Computed values

Q: What does DFT-HSE06 give for W2Mo2Si6GeC9 (Pm, #6) (close pair) (remark: doubtful: it includes the strain energy of another functional's geometry)?
A: The interaction energy of the pair (negative for attraction) is -1.169 eV.

Task: estimate the DFT-r2SCAN result for the (001) facet of Fe3Pt2Pd (P2/m, #10) (19.6 Å film).
Answer: work function 4.93 eV

Task: estimate the DFT-r2SCAN result for bismuth substituting for silicon (site 2 of 2) in Mg3FeAl9Si5 (P31m, #157) (1 in 15).
Answer: lattice constant a 6.633 Å, lattice constant c 7.893 Å, mean distance from the doped site to its 9 nearest neighbours 2.936 Å and change in volume per atom 2.071 %

Q: What does HSE06+D3(BJ) give for InRhF6 (C2/m, #12)?
A: The calculated widest gap near the Fermi level is 3.992 eV and the calculated gap between filled and empty levels is 3.992 eV.

Task: estimate the DFT (LDA) result for a sheet of PtSnMoS6 (P312) (3 layers).
Answer: calculated band gap 0.17 eV

Q: What does DFT-HSE06 give for the (11-20) surface of Ti4CuAl3 (R3m) (4.3 Å film)?
A: The calculated band gap is 0.00 eV.

Q: What does r2SCAN+D3(BJ)-ATM give for the (110) surface of RuPt (P4/nmm) (3.8 Å film)?
A: The calculated band gap is 0.00 eV.

Q: What does HISS give for Ca2Pd4CuAs3 (P-4m2, #115)?
A: The density of states within about 0.4 eV of the Fermi level is 0.355 states/eV per atom.

Q: What does SevenNet-0 (machine-learned potential) give for In substituting for Zn (site 1 of 3) in CdHg2Zn3S6 (P3m1) (1 in 12)?
A: The substitution energy is 0.26 eV.

Task: estimate the BLYP result for the (001) surface of LuNiAl2 (Cmcm) (10.2 Å film).
Answer: density of states within about 0.2 eV of the Fermi level 0.616 states/eV per atom

Q: What does DFT-HSE06 give for gallium substituting for zinc (12-fold site) in C14 TiZn2 (P63/mmc, #194) (1 in 24)?
A: The density of states within about 0.4 eV of the Fermi level is 0.332 states/eV per atom, the spin polarisation near the Fermi level is -6.38 % and the largest spin moment on one atom is 1.297 μB.

Q: What does rVV10 give for AsSeCl (C2/m, #12)?
A: The calculated widest gap near the Fermi level is 0.914 eV and the calculated gap between filled and empty levels is 0.914 eV.

Task: estimate the rVV10 result for phosphorus substituting for sulfur (next to 3 W) in W3VS6Se2 (Imm2, #44) (1 in 12).
Answer: substitution energy 1.86 eV

Task: estimate the vdW-DF3-opt2 result for a nanosheet of ordered W0.6Mo0.4S1.4Se0.6 (Cm, #8) (1 layer) (remark: doubtful).
Answer: electron affinity 3.96 eV

Q: What does DFT-PBEsol give for Ti3Co4Zn (C2/m)?
A: The net moment is 0.22 μB/atom.

Task: estimate the PET-OMat-S (machine-learned potential) result for Mg2NbIr (F-43m, #216).
Answer: energy of formation -0.29 eV/atom

Measurements on CaCO3 (R-3c) find a surface energy of 0.23 J/m² (single crystal, solid-vapour).
Task: estimate the mBEEF result for the (001) facet of calcium carbonate (P-1, #2) (6.2 Å film) (remark: doubtful: it includes the strain energy of another functional's geometry).
Answer: surface energy 0.41 J/m2

Task: estimate the AM05 result for Sc10TaGe5 (Amm2) (far pair).
Answer: density of states within about 0.4 eV of the Fermi level 0.822 states/eV per atom

Task: estimate the DFT-PBEsol result for MnFe2Ni (R-3m, #166) (remark: doubtful).
Answer: lowest optical phonon at the zone centre (negative if imaginary) 111.8 cm⁻¹

Q: What does HISS give for the (11-20) facet of LiSrP (P-6m2, #187) (6.4 Å film)?
A: The ionization energy is 3.55 eV.

Q: What does OFR2 give for a neutral cadmium antisite on the tellurium site (site 3 of 5) in ordered Cd0.4Zn0.6Te (R3m, #160) (40-atom cell, from the pure elements) (remark: doubtful: it includes the strain energy of another functional's geometry)?
A: The defect formation energy is 2.99 eV.

Task: estimate the AM05 result for Zn substituting for Cd in MgCd2HgTe4 (Amm2) (1 in 8) (remark: doubtful: it includes the strain energy of another functional's geometry).
Answer: substitution energy 0.17 eV

Q: What does DFT-r2SCAN give for W substituting for In (site 1 of 2) in bixbyite In2O3 (Ia-3) (1 in 16) (remark: doubtful: the moment doesn't fit the electron count, so bands are partly filled on this k-mesh)?
A: The net spin moment of the cell is 2.037 μB and the largest spin moment on one atom is 1.091 μB.

Q: What does optB88-vdW give for a neutral zirconium antisite on the lead site in Tl2PbZrS4 (C2/c, #15) (32-atom cell) (remark: doubtful: the moment doesn't fit the electron count, so bands are partly filled on this k-mesh)?
A: The net spin moment of the cell is 1.888 μB and the largest spin moment on one atom is 0.675 μB.

Task: estimate the MACE-MPA-0 (machine-learned potential) result for the (11-20) facet of CaYSeS (R3m, #160) (7.9 Å film).
Answer: surface energy 0.78 J/m2

Q: What does AM05 give for lead substituting for germanium in tantalum digermanide (P3212, #153) (1 in 18) (remark: doubtful: the average over energy may be far from the value at the Fermi level itself, and can even change the other way)?
A: The density of states within about 0.4 eV of the Fermi level is 0.327 states/eV per atom.

Q: What does DFT-PBEsol give for MgCe2Cu2 (P4/mbm, #127)?
A: The density of states within about 0.4 eV of the Fermi level is 3.400 states/eV per atom, the spin polarisation near the Fermi level is 25.24 % and the largest spin moment on one atom is 0.286 μB.

Q: What does SevenNet-0 (machine-learned potential) give for the (11-20) facet of YAuSi (P-6m2, #187) (8.5 Å film)?
A: The surface energy is 1.11 J/m2.

Task: estimate the r2SCAN+SOC result for VPt12Au3 (P4/mmm, #123).
Answer: density of states within about 0.4 eV of the Fermi level 0.993 states/eV per atom

Task: estimate the DFT-HSE06 result for the (100) facet of RbMgAgTe2 (I-4m2, #119) (13.4 Å film) (remark: doubtful: the cells may differ in a second way, such as a distortion that only some of them made, so their differences needn't come from the stated change).
Answer: surface energy 0.29 J/m2

Q: What does r2SCAN+SOC give for phosphorus substituting for sulfur in HfTaS2Se2 (C2/m, #12) (1 in 12) (remark: doubtful: it includes the strain energy of another functional's geometry)?
A: The substitution energy is 1.40 eV.

Q: What does sX-LDA give for the (101) facet of Rb2OsO4 (I-42m, #121) (5.1 Å film)?
A: The electron affinity is 2.55 eV.